Computed values

Formula, System, Functional, Remark, Solute segregation energy from its most stable site in bulk Cu to the most favourable segregation site (negative for exothermic segregation) [eV]
Si-doped Σ5 (001) twist grain boundary of fcc Cu, areal solute density 1.56 atoms/nm², RPBE, the same calculation in r2SCAN missed its lab check, -0.14